Ni6Ag3Cd2In13 (P-3m1), (0001) surface
functional: the study of adsorption in BEEF-vdW (on RPBE's structures)
standard deviation of the carbon adsorption energy over the BEEF-vdW ensemble: 0.27 eV
BEEF-vdW ensemble standard deviation of the CH₃ adsorption energy: 0.13 eV
BEEF-vdW ensemble spread of the difference between the C* and CH₃* binding energies: 0.27 eV

nickel, (111) surface plane, slab: large
functional: the study of adsorption in BEEF-vdW (on RPBE's structures)
standard deviation of the carbon adsorption energy over the BEEF-vdW ensemble: 0.32 eV
BEEF-vdW ensemble standard deviation of the CH₃ adsorption energy: 0.17 eV
BEEF-vdW ensemble spread of the difference between the C* and CH₃* binding energies: 0.23 eV